With DFT-HSE06, we obtain for an interstitial nickel atom (Ni_i) in α-aluminum oxide (charge +3, spin 1/2, about Ci symmetry, nucleus: Al with 6 O at 1.80 to 1.98 Å and 1 Ni at 2.28 Å, 2.28 Å from the atom with the most spin, mean of 2 alike) (remark: the isotropic part lacks core polarization) an aluminum-27 A-tensor principal value closest to zero of -1.81 MHz, an aluminum-27 A-tensor principal value ranked second by magnitude of -4.90 MHz and an aluminum-27 A-tensor principal value with the largest magnitude of -5.56 MHz.
With DFT-HSE06, we obtain for a ruthenium substitutional on aluminum (RuAl) in wurtzite aluminum nitride (charge +2, spin 1/2, about Cs symmetry, nucleus: Al with 4 N at 1.86 to 1.96 Å, 3.05 Å from the atom with the most spin, mean of 2 alike) (remark: the isotropic part lacks core polarization) an aluminum-27 A-tensor principal value closest to zero of 3.04 MHz, an aluminum-27 A-tensor principal value ranked second by magnitude of 3.32 MHz and an aluminum-27 A-tensor principal value with the largest magnitude of 6.41 MHz.
Calculations on Al on Si's site next to Ti on Si's site in β-Si3N4 (space group P63/m) (charge 0, spin 1/2, about C1 symmetry, nucleus: Al with 4 N at 1.81 to 1.90 Å, part of the defect, 1.9 Å from the atom with the most spin) with DFT-HSE06 (remark: the isotropic part lacks core polarization) yield an aluminum-27 A-tensor principal value closest to zero of -18.5 MHz, an aluminum-27 A-tensor principal value ranked second by magnitude of -19.7 MHz and an aluminum-27 A-tensor principal value with the largest magnitude of -20.0 MHz.
Calculations on the sulfur–aluminum complex (SGe–AlGe) in diamond-cubic germanium (at the measured lattice, charge 0, spin 1/2, about C3v symmetry, nucleus: Al with 1 S at 2.41 Å and 3 Ge at 2.46 Å, part of the defect, 3.95 Å from the atom with the most spin) with DFT-HSE06 (remark: the cell is far too small for this state; sensitive to the k-mesh; the isotropic part lacks core polarization) yield an aluminum-27 A-tensor principal value closest to zero of -0.41 MHz, an aluminum-27 A-tensor principal value ranked second by magnitude of -0.41 MHz and an aluminum-27 A-tensor principal value with the largest magnitude of 2.84 MHz.
Calculations on the boron–aluminum complex (BSi–AlSi) in sinoite (disilicon dinitride oxide) (charge +1, spin 3/2, about C1 symmetry, nucleus: Al with 1 O at 1.67 Å and 3 N at 1.79 to 1.90 Å, part of the defect, 1.89 Å from the atom with the most spin) with DFT-HSE06 (remark: the isotropic part lacks core polarization) yield an aluminum-27 A-tensor principal value closest to zero of -16.6 MHz, an aluminum-27 A-tensor principal value ranked second by magnitude of -17.2 MHz and an aluminum-27 A-tensor principal value with the largest magnitude of -17.7 MHz.